Calculated properties

formula  symmetry  case  functional  remark  result  experimental value
cubic SnF₃  Fm-3m, cubic  aluminum atom occupying a tin lattice site (site 2 of 2), substituted fraction x = 1/8  DFT (LDA)  doubtful  calculated largest energy gap near the Fermi level 1.035 eV  -
trigonal Rb₂HfF₆  P-3m1, trigonal  calcium atom occupying a rubidium lattice site, substituted fraction x = 1/6  r²SCAN0  doubtful: the moment doesn't fit the electron count, so bands are partly filled on this k-mesh  calculated largest energy gap near the Fermi level 8.588 eV; calculated HOMO-LUMO gap 0.000 eV; net spin magnetic moment per cell 0.750 μB; largest local magnetic moment (spin contribution) 0.162 μB  -
trigonal Cd₇HgS₆Se₂  P3m1, trigonal  tellurium atom occupying a selenium lattice site (next to 1 Cd and 3 Hg), substituted fraction x = 1/6  B3PW91  -  calculated largest energy gap near the Fermi level 1.283 eV; calculated HOMO-LUMO gap 1.283 eV  -
paratellurite (TeO₂)  -  manganese atom occupying a tellurium lattice site, substituted fraction x = 1/16  HISS  -  calculated largest energy gap near the Fermi level 3.045 eV; calculated HOMO-LUMO gap 3.045 eV; net spin magnetic moment per cell 3 μB; largest local magnetic moment (spin contribution) 2.580 μB  undoped TeO2 (α, P41212): optical gap 3.75 eV
hexagonal Y₃MnAlS₇  P6₃, hexagonal  -  HISS  not the ground state  calculated largest energy gap near the Fermi level 3.283 eV; calculated HOMO-LUMO gap 3.283 eV; largest local magnetic moment (spin contribution) 4.514 μB  -
ferroelectric LiNbO₃  -  zinc atom occupying a niobium lattice site, substituted fraction x = 1/8  DFT (r2SCAN)  -  calculated largest energy gap near the Fermi level 2.182 eV; calculated HOMO-LUMO gap 0.703 eV  undoped LiNbO3 (R3c): optical gap 3.78 eV (single crystal, indirect, non-reduced crystal, optical absorption)
tetragonal Mg₂AgInTe₄  I-42m, tetragonal  gallium atom occupying an indium lattice site, substituted fraction x = 1/4  r²SCAN0+SOC  -  calculated largest energy gap near the Fermi level 2.684 eV; calculated HOMO-LUMO gap 2.684 eV  -
HfPt2Se3Te3  Cm  S substituting for Te (site 3 of 3), 1 in 12  r²SCAN+D3(BJ)  doubtful: the cells may differ in a second way, such as a distortion that only some of them made, so their differences needn't come from the stated change  calculated largest energy gap near the Fermi level 0.279 eV; calculated HOMO-LUMO gap 0.279 eV  -